At the SevenNet-0 (machine-learned potential) level, L21 NbRu2Al (+1.5% uniaxial strain along [111]) shows a lowest optical phonon at the zone centre (negative if imaginary) of 55.60 cm⁻¹. At the r2SCAN meta-GGA level, Nb3Rh (space group Fm-3m) shows a lowest optical phonon at the zone centre (negative if imaginary) of 169.4 cm⁻¹. According to MACE-MPA-0 (machine-learned potential), barium orthogermanate (space group I4/mmm) has a lowest optical phonon at the zone centre (negative if imaginary) of 89.75 cm⁻¹. According to vdW-DF-cx, LiAsN2 (space group I-42d) has a lowest optical phonon at the zone centre (negative if imaginary) of 273.6 cm⁻¹. At the DFT-LDA level, CaTlO6Br (space group P312) shows a lowest optical phonon at the zone centre (negative if imaginary) of 14.08 cm⁻¹. At the DFT (PBEsol) level, delta-WN (space group P-6m2) (-1% biaxial strain in the (10-10) plane) shows a lowest optical phonon at the zone centre (negative if imaginary) of 486.6 cm⁻¹. According to r2SCAN meta-GGA, Mo3W3Pt2 (space group R32) has a lowest optical phonon at the zone centre (negative if imaginary) of 86.34 cm⁻¹. At the DFT (PBEsol) level, GaB4As4Sb (space group Imm2) (on the lattice of GaB4P4Sb) shows a lowest optical phonon at the zone centre (negative if imaginary) of 63.05 cm⁻¹.